Simulation summary

According to rSCAN, WC [P4/nmm] has a density of states within about 0.2 eV of the Fermi level of 0.457 states/eV per atom and a mean Fermi velocity of 7.506 10⁵ m/s. At the DFT-PBEsol level, monoclinic N₂TiV [C2/m, no. 12] (+1.5% uniaxial strain parallel to [001]) shows a density of states within about 0.2 eV of the Fermi level of 0.384 states/eV per atom, an energy relative to the unstrained cell of 2.457 meV/atom and a uniaxial stress, positive in tension of 6.049 GPa. According to OFR2, orthorhombic Ni₃Y₂ [Cmce, no. 64] has a density of states within about 0.2 eV of the Fermi level of 0.721 states/eV per atom. At the DFT (LDA) level, rhombohedral AuCa₂Co₃ [R3̄m, no. 166] shows a density of states within about 0.2 eV of the Fermi level of 0.901 states/eV per atom, a spin polarisation near the Fermi level of -44.19 %, a largest spin moment on one atom of 1.231 μB, a magnetocrystalline anisotropy (positive for an easy axis) of 0.077 meV/atom, a magnetocrystalline anisotropy per volume (positive for an easy axis) of 0.798 MJ/m³ and an orbital moment of the most magnetic element of 0.073 μB.